First-principles data

B2GP-PLYP-D3(BJ)//ωB97X-D3(BJ) run on gas-phase HfOCl2 fragmenting into HfOCl and atomic chlorine (remark: not checked against measurements) finished: bond dissociation energy at 0 K = 4.93 eV
HISS run on an O vacancy near the interface of Al2O3 on 4H-SiC(0001), 5.3 Å into the amorphous Al2O3 from interface 2, the C face, (000-1), of 4H-SiC against Al2O3, at a site bonded to 3 Al (remark: one site in one model; not converged with the cell's size; a lower structure may be missing; the same calculation in HSE06 missed its lab check) finished: Fermi level above the 4H-SiC VBM at which charge states +2 and 0 have equal formation energy = 2.55 eV
PBEsol on r2SCAN+rVV10 geometries run on perovskite-type SrTiO3, (110) film at +3% biaxial strain, space group Cc, pseudocubic axes a ≤ b (remark: not checked against measurements) finished: average oxygen Born charge along a = -3.05 e, average O Born charge Z* parallel to b = -3.05 e, site-averaged BEC of O along c = -2.84 e
r2SCAN + Boltzmann transport with a constant mean free path run on ZrOsGe (#189), r²SCAN geometry (remark: not checked against measurements) finished: orbital contribution to the transverse MR ratio (3-axis avg., B·λ = 100 T·nm) = 1.6 %, orbital contribution to the transverse MR ratio (3-axis avg., B·λ = 1000 T·nm) = 48 %, orbital magnetoresistance with field parallel to current (average of three axes, B times mean free path = 100 T nm) = 0.58 %, orbital magnetoresistance with field parallel to current (average of three axes, B times mean free path = 1000 T nm) = 11 %
ωB97M-V//ωB97X-D3(BJ) run on the gas-phase dissociative electron attachment e⁻ + COBr2 → CBr2⁻ + O (remark: not checked against measurements) finished: reaction threshold energy from thermochemistry at 0 K = 5.42 eV
harmonic transition-state theory on optB88-vdW//rev-vdW-DF2 run on reaction CoCp(CO)* → Co(Cp)* + CO* on Co/Si-terminated CoSi2(110) (remark: the same calculation in rev-vdW-DF2 missed its lab check on barriers) finished: log10 of the forward rate coefficient in s⁻¹ at 200 °C = 7.0, log10 of the forward rate coefficient in s⁻¹ at 300 °C = 8.0, log10 of the forward rate coefficient in s⁻¹ at 400 °C = 8.8, common logarithm of the rate constant of the back reaction in s⁻¹ per site, at 300 °C and unit coverages = 5.2
r2SCAN+rVV10 run on polar orthorhombic (Pca21) HfO2 with Al on 6.25% of the cation sites, Ti on 3.12% of the cation sites and compensating vacancies on 1.56% of the O sites, stress-free, one quasi-random Hf29Al2TiO63 cell, uniform polarization reversal with the polar and spacer layers swapping roles finished: mean anion–cation relative displacement = 0.465 Å, path-averaged effective charge of an anion = -1.94 e
ωB97M-V/SMD//B3LYP-D4 run on the aqueous cleavage of the Zr-O bond of Zr(OH)3-OSi(OH)3 (a cluster model of a silicate of Zr) by water, 3 further explicit waters, in pure water, hydrolysis (remark: this method missed its lab check; includes the metal's uptake of water; the metal may hold too few waters; forms with a further bridge, which can be much lower, were left out) finished: ΔE_elec of the reactant complex vs. separated reactants = -110.4 kJ/mol, ΔE_elec(TS, Zr–O cleavage) vs. separated reactants = -57.7 kJ/mol, electronic energy of the product complex relative to the isolated reactants = -84.2 kJ/mol